DFT results

| compound | case | functional | remark | result |
|---|---|---|---|---|
| reaction cyclo[C(CH2CH3)CH2CH2CHCH]* → EtCpH* + H* on Co(0001) | EtCpH: 1-ethylcyclopentadiene | r2SCAN+rVV10//rev-vdW-DF2 | not checked against measurements | reaction energy relative to isolated adsorbed species, without coadsorbate interactions -0.43 eV |
| RuH(PF₂)₂(PF₃)₂* dissociation into RuH(PF₂)(PF₃)₂* and PF₂* on Ru(0001) | - | rev-vdW-DF2 | this method puts whole depositions too far uphill; a bond is so stretched that an adsorbate may be little more than its pieces | reaction energy relative to isolated adsorbed species, without coadsorbate interactions -0.11 eV |
| amorphous Al₂O₃ surface with an OH density of 7.2 nm⁻² | reaction [C4H10O3P]* + Mo(PhEt)2 → [C4H10O3P]Mo(PhEt)* + PhEt (Mo(PhEt)2 = bis(ethylbenzene)molybdenum) at a full inhibitor layer of butylphosphonic acid (bound by BuPO3H2 + OH* → PC4H10O3* + H2O; 5.4 per nm²), less one molecule per cell,, supercell area of 1.11 nm² | rev-vdW-DF2//r2SCAN+rVV10 | not checked against measurements; one patch of a glass that a learned potential made; the reference layer relaxed to a lower form; the separated products may be too high; the slab has a lower form | reaction energy from the separated reactants to the separated products 2.25 eV |
| clean (110) surface of tungsten | reaction HfCp(NMe2)3 → C11H22HfN3* + H* (by C-H scission; HfCp(NMe2)3 = (cyclopentadienyl)tris(dimethylamido)hafnium) at a full inhibitor layer of C6H6 (bound by C6H6 → C6H5* + ½ H2; 2.7 per nm²), supercell area of 1.48 nm² | r2SCAN+rVV10 | not checked against measurements; a product has no bond to the surface, and might desorb | reaction energy before product desorption, relative to the separated reactants 0.20 eV |
| bare Cu(111) | reaction phenol → C6H5O* + H* (by C-H scission), 0.88 nm² cell | rev-vdW-DF2//r2SCAN+rVV10 | not checked against measurements | reaction energy before product desorption, relative to the separated reactants 0.18 eV |
| the reaction Mo(N(CH3)2)4(NH2)* → Mo(N(CH3)2)3(NH2)* + N(CH3)2* on Mo/N-terminated β-Mo2N(001) | - | r2SCAN+rVV10//rev-vdW-DF2 | this method puts whole depositions too far uphill; may include the slab's own magnetism | reaction energy relative to isolated adsorbed species, without coadsorbate interactions -0.59 eV |
| step in which adsorbed Si₂H₆ and adsorbed Br react to give adsorbed SiH₃SiH₂ and adsorbed HBr on Mo(111) | - | RPBE//rev-vdW-DF2 | not checked against measurements | reaction energy relative to isolated adsorbed species, without coadsorbate interactions 0.74 eV |
| CH₂N* → CH₂* + N* on Al/Sc-terminated Al₃Sc(111) | - | optB88-vdW//rev-vdW-DF2 | not checked against measurements | reaction energy relative to isolated adsorbed species, without coadsorbate interactions -0.86 eV |